Simulation summary

rev-vdW-DF2//r2SCAN+rVV10 predicts that the ligand transfer F* + SiCl2(CH3)2 → Cl* + SiFCl(CH3)2, which hands Cl to a top Zn atom (originally bonded to 5 F) on ZnF2(110) surface (surface area of 1.65 nm² per cell) (remark: not checked against measurements) has an energy of adsorption before the reaction step (negative if bound) of -0.91 eV, a reaction energy ΔE = E(separated products) − E(separated reactants) of -0.71 eV, a reaction energy from the separated reactants to the adsorbed products, before desorption of -0.78 eV and an energy to desorb the gaseous product of 0.07 eV.
r2SCAN+rVV10 gives the reaction C6H17N2Si* + H2O → SiMe2(NMe2)2 + OH* at a full inhibitor layer of bis(dimethylamino)dimethylsilane (bound by SiMe2(NMe2)2 → SiC6H17N2* + ½ H2; 2.0 per nm²) on clean Mo(110) surface (A = 1.54 nm² per cell) (remark: this method missed its lab check on layers' densities and losses) a TS energy relative to separated reactants of 0.25 eV.
DD-PBE0 predicts that interstitial F in amorphous In-Ga-Zn oxide (In:Ga:Zn = 4:2:3) (mean over sites, Fermi level at the conduction band minimum, against ½F2) (remark: a learned potential made the glass; not checked against measurements) has a formation energy of the defect in the -1 charge state of -3.52 eV.
RPBE-D3//r2SCAN+rVV10 gives CO adsorbed on an amorphous Si3N4 surface carrying 4.3 NH2 and 4.3 NH groups per nm² (not dissociated, surface concentration 0.86E14 cm-2) (remark: not checked against measurements; one small patch, and a learned potential made the glass; the surface is metastable, as it has a lower form; at best metastable, as a reacted form is lower in r2SCAN+rVV10) an E_ads (negative for stable adsorption) of -0.25 eV.
rev-vdW-DF2 predicts that solid Si5H8Cl4 (SMILES Cl[SiH2][Si]([SiH2]Cl)([SiH2]Cl)[SiH2]Cl) (molecular crystal, space group I-4, 1 formula unit per primitive cell) has a density ρ of 1.684 g cm⁻³, a lattice constant a of 9.078 Å, a lattice constant c of 6.946 Å and a frequency of the lowest optical mode at the Γ point of 55 cm-1.
ωB97M-V//r2SCAN+rVV10 gives HF adsorbed on bare α-Al2O3(1-102) (coverage 0.82 per nm², reacted: split into F (on Al) and H (on O), 1 F-H bond opened) (remark: not checked against measurements) an adsorption energy with surface reaction, referenced to the gas-phase molecule (exothermic negative) of -2.20 eV.
PBEsol predicts that polar orthorhombic (Pca21) Hf0.5Zr0.5O2 ((111) film at -3% biaxial strain, one quasi-random Hf16Zr16O64 cell, uniform polarization reversal with oxygen crossing the cation planes, through Pbcm) (remark: not checked against measurements) has a ferroelectric switching barrier of 117.6 meV per formula unit and a spontaneous polarisation along c, taken as half the switched charge of 64.4 μC cm⁻².
rev-vdW-DF2 gives Ta(CH3)3(NH2)Cl2* + H* → Ta(CH3)2(NH2)Cl2* + CH4* on the N-terminated ε-TaN(10-11) surface (remark: this method missed its lab check; a bond is so stretched that an adsorbate may be little more than its pieces; a pose with a barely broken bond is lower; the barrier may be far too high, as the path may not begin at the reactant's lowest pose; the path may not begin at the reactant's pose) an activation barrier from reactants adsorbed at infinite separation of 1.49 eV.
r2SCAN gives one impact of a neutral 6.8 eV Xe atom on clean Pt(111) surface (target at 0 K, bombarded at 45° to the normal, line of incidence 1.61 and 1.20 Å from two Pt atoms in the top surface plane, when the incident particle experiences the largest force) (remark: not checked against measurements; one trajectory, not a mean) a system potential energy measured from that of the unperturbed target and the free projectile of 1.67 eV.
optB88-vdW//rev-vdW-DF2 gives the surface reaction cyclo[C(CC)CCHCCHCH](ads) → cyclo[C(CC)CCCCHCH](ads) + H(ads) on Ru(10-11) (remark: the same calculation in rev-vdW-DF2 missed its lab check) an energy barrier for the surface reaction from the adsorbed initial state of 1.07 eV.
r2SCAN+rVV10 predicts that the reaction GeH2* → GeH* + H* (decomposition of an adsorbed fragment; the group's H moves to a surface Si atom that is two bonds from its site) bridging the two atoms of one dimer (Si and Si) on otherwise clean Si0.5Ge0.5(001)-2×1, strained to the lattice of Si (−2.0%) (2.36 nm² cell) (remark: this method missed its lab check on barriers; one random arrangement of the alloy) has an energy barrier of 0.85 eV and a reverse barrier of 1.02 eV.
DD-RSH-CAM predicts that a boron dopant on an antimony site in antimonselite (antimony selenide) (substitutional on Wyckoff letter c (multiplicity 4), selenium coordination number 6, mean neighbour distance 2.95 Å) (remark: a further charge may be stable; a charge may not be stable) has a most positive stable charge state of 0.00 e.
HSE06 (partly with r2SCAN force constants) + T-matrix and Boltzmann transport gives a molybdenum dopant on a hafnium site in monoclinic hafnium oxide (P2_1/c) (1E20 defects/cc, defect charge +2, free-carrier scattering off) (remark: the same calculation in r2SCAN missed its lab check on dopants that give free carriers; the defect's scattering is probably a little low; the host's anharmonic force constants fit less well than usual) an average phonon-defect scattering rate at 1.5 THz due to force-constant changes only of 1.7 ns⁻¹, an average phonon-defect scattering rate at 2 THz due to force-constant changes only of 7.4 ns⁻¹, an average phonon-defect scattering rate at 3 THz due to force-constant changes only of 44 ns⁻¹, an average phonon-defect scattering rate at 4 THz due to force-constant changes only of 51 ns⁻¹, an average phonon-defect scattering rate at 6 THz due to force-constant changes only of 71 ns⁻¹ and an average phonon-defect scattering rate at 8 THz due to force-constant changes only of 90 ns⁻¹.
PBE0-D3(BJ)//ωB97X-D3(BJ) gives the gas-phase ion-pair formation e⁻ + MnCp(OH) → Mn(OH)⁺ + Cp⁻ + e⁻ (remark: not checked against measurements) a minimum energy thermochemically required for the reaction at 0 K of 8.93 eV.
CCSD(T)//ωB97X-D3(BJ) gives the exchange reaction HfF4(g) + AlCl3(g) → HfClF3(g) + AlCl2F(g) (remark: not checked against measurements) an enthalpy change of the reaction at 298 K of -5.4 kJ/mol.
HSE06 on r2SCAN geometries predicts that an O atom (bonded to 2 In and 1 Zn; 3.92 Å from the defect) at an O vacancy holding two H (charge +2; as one H on metal and a hydroxyl; the missing O was bonded to 2 In and 1 Ga; nearest metals Ga at 1.7 Å, In at 2.0 Å, In at 2.4 Å, Ga at 3.3 Å and Zn at 3.8 Å) in a-InGaZnO4 (low density, 4.75 g/cc) (remark: such values missed their lab check; a learned potential made the glass) has a ¹⁷O quadrupolar coupling constant C_Q of 4.53 MHz.
rev-vdW-DF2//r2SCAN+rVV10 gives tetrakis(dimethylamido)hafnium adsorbed on a full inhibitor layer of pyridine (bound by pyridine → C5H4N* + ½ H2; 4.7 per nm²) on bare W(110) (1.48 nm² cell) (remark: not checked against measurements) a non-dissociative adsorption energy (negative if bound) of -0.58 eV.
r2SCAN gives Mo on Ge's site in GeSi3 (P-4m2) (an ordered alloy) (remark: the spin is unsure) a N_unpaired (q = 0) of 2, a N_unpaired (q = -1) of 1, a Mo local moment for q = 0 (PAW sphere) of 1.64 μ_B and a Mo local moment for q = -1 (PAW sphere) of 0.90 μ_B.
RPBE on rescaled r2SCAN geometries predicts that F trapped at a vacancy in Ti (P63/mmc) (F next to 5 Ti, including the vacancy's formation, F taken from HF with release of H2) (remark: not checked against measurements) has a solution energy without ZPE correction of 1.02 eV and a solution energy including r2SCAN zero-point energy of 0.97 eV.
ωB97M-V//ωB97X-D3(BJ) predicts that gaseous BCl2(NMe2) (name: dichloro(dimethylamino)borane) has a first vertical ionization energy of 9.58 eV.
r2SCAN predicts that interstitial F next to interstitial H in α-quartz SiO2 (P3221) (charge 0) (remark: such values missed their lab check) has a defect-induced change in the 1s binding energy of one oxygen atom 1.3 Å from the center of the defect (initial-state model, relative to the perfect crystal) of -0.06 eV, a defect-induced change in the 1s binding energy of one oxygen atom 1.7 Å from the center of the defect (initial-state model, relative to the perfect crystal) of -0.09 eV, a defect-induced change in the 1s binding energy of one oxygen atom 1.8 Å from the center of the defect (initial-state model, relative to the perfect crystal) of 0.45 eV, a defect-induced change in the 1s binding energy of one oxygen atom 1.9 Å from the center of the defect (initial-state model, relative to the perfect crystal) of -0.22 eV, a defect-induced change in the 1s binding energy of one oxygen atom 3.3 Å from the center of the defect (initial-state model, relative to the perfect crystal) of -0.11 eV and a defect-induced change in the 1s binding energy of one oxygen atom 3.4 Å from the center of the defect (initial-state model, relative to the perfect crystal) of 0.17 eV.
ωB97M-V/SMD//B3LYP-D4 predicts that the second transition state in the aqueous cleavage of the Al-O bond of Al(OH)2(H2O)-OAl(OH)2(H2O) (a cluster model of Al2O3) by H2SO4 (3 further explicit waters, etchant at 1 mol/L, its parts already together, a path on which the metal first binds the new group; at this point: Al-O breaks and 2 H transfers) has a Wiberg index of the scissile Al–O bond to the leaving group of 0.24, an intrinsic atomic orbital partial charge on the central aluminum atom of 1.45 e and a net atomic charge of the leaving O from IAO population analysis of -0.76 e.
LDA predicts that polar orthorhombic Hf0.5Zr0.5O2 (space group 29) with cation-site Lu at 6.25% and compensating O vacancies on 1.56% of the O sublattice ((001) film, in-plane biaxial strain -2%, a single quasi-random Hf15Zr15Lu2O63 configuration) (remark: not checked against measurements) has a mean static k value at fixed strain of 21.5, an out-of-plane static relative permittivity of the film, strain-clamped of 23.6, an average high-frequency dielectric constant ε_∞ of 5.27, a static dielectric constant along the long a axis at fixed strain of 18.6, a static dielectric tensor component ε_22 at constant strain of 22.4 and a static dielectric constant parallel to the polarization axis c at constant strain of 23.6.
DD-PBE0 gives amorphous indium gallium zinc oxide (In:Ga:Zn = 2:1:2 in atomic ratio) with interstitial hydrogen (realization no. 1 of the 161-atom cell) (remark: a learned potential made the glass; the activation energy is too high, to judge by measurements) an activation energy for long-range migration out of the deepest trap site, charge +1 of 1.25 eV.
PBEsol + Boltzmann transport with a constant mean free path predicts that orthorhombic Hf2Ga3 (Fdd2) (after r2SCAN structural relaxation, unit cell with c < a < b) (remark: the same calculation in r2SCAN missed its lab check) has a 1/(e·abs(mean R_H)) at 295 K of 1.43 ×10²² cm⁻³ and a Hall-effect mobility at 295 K per nm of carrier mean free path of 2.33 cm2/V·s.
PBE0-D3(BJ)/SMD//B3LYP-D4 predicts that Si–O hydrolysis (cluster: Si(OH)2F-OSi(OH)3, model for: SiO2, reagent and solvent: water) (associative pathway in pure water, 3 extra explicit H2O) (remark: this method missed its lab check) has a ΔG‡(25 °C, largest rise from reactants or any earlier minimum) of 56.0 kJ/mol and a common logarithm of the transition-state theory (TST) rate per bond per second in pure water at 25 °C of 3.0.
r2SCAN + T-matrix and Boltzmann transport predicts that a germanium dopant on a silicon site in β-silicon carbide (1 × 10²⁰ neutral defects per cubic centimeter) (remark: this method missed its lab check; may not be converged in the phonon mesh) has a decrease in the lattice contribution to the thermal conductivity at 300 K of 48 % and an excess thermal resistivity at 300 K of 1.8 m K/kW.
LAK on r2SCAN geometries predicts that an H on metal at an O vacancy holding two H (charge +2) in In-Ga-Zn oxide (amorphous, 5:1:3 metal atomic ratio) (remark: such values missed their lab check, which had only other elements; a learned potential made the glass; some sites include a lasting rearrangement of the glass) has a ²H nuclear quadrupole coupling constant C_Q (mean absolute value, 4 sites) of 0.052 MHz, a min. absolute ²H QCC (C_Q, 4 sites) of 0.046 MHz, a magnitude of the ²H NQCC C_Q, highest of 4 sites of 0.066 MHz and a site-to-site variation in the absolute ²H quadrupole coupling constant C_Q (1σ, 4 sites) of 0.010 MHz.
rev-vdW-DF2 gives solid Rh(C8H12)(C9H7) (C8H12 has SMILES CC1=C(C)C(C)=C1C, C9H7 has SMILES c1cc[c-]2cccc2c1) (molecular crystal, space group P21, 2 formula units per primitive cell, hypothetical packing copied from the Co analogue) (remark: this method missed its lab check on differences between like compounds; melting and decomposition are ignored; this method overstates metal-organics' vapor pressures, on average over tenfold; this functional's sublimation energies depend on the pseudopotentials) a vapour pressure at 25 °C expressed as log₁₀(p/Pa) of -0.3, a vapour pressure at 75 °C expressed as log₁₀(p/Pa) of 2.1, a vapour pressure at 125 °C expressed as log₁₀(p/Pa) of 3.9 and a sublimation point at 1 Torr of 348 K.
r2SCAN with half a core hole gives an O atom (of a hydroxyl; neighbours Zn at 1.99 Å (which has 4 O), Zn at 2.03 Å (4 O), Zn at 2.09 Å (4 O); H at 0.967 Å; 0.97 Å from the defect) at interstitial H (charge +1; as a hydroxyl; nearest metals Zn at 2.5 Å, Zn at 2.5 Å, Zn at 2.5 Å, Ga at 3.2 Å and Ga at 3.2 Å) in In-Ga-Zn oxide (amorphous, 1:2:1 metal atomic ratio) (broadened by 1 eV, energy scale aligned to the experimental peak of ZnO) (remark: such values missed their lab check; a learned potential made the glass) a leading-edge position of the O K-edge XAS at σ_abs = 0.25 Mb of 534.48 eV, an O K-edge absorption centroid position in the 528–548 eV window of 540.29 eV, a position of the 1st of 2 absorption peaks at the O K edge of 537.3 eV and an energy position of oxygen K-edge XANES peak 2 of 2 of 544.3 eV.
ωB97M-V//r2SCAN+rVV10 gives HCl adsorption on GaN(10-10) bearing Ga–NH2 and N–H terminations, one per top atom (not dissociated, surface concentration 1.01E14 cm-2) (remark: not checked against measurements; at best metastable, as a reacted form is lower in r2SCAN+rVV10) an E_ads (negative for stable adsorption) of -0.20 eV.
r2SCAN gives SrPtIn (Pnma) (r2SCAN structure, axes b < a < c) a Sharvin conductance per unit area through the (111) plane of 0.459 ×10¹⁵ S/m².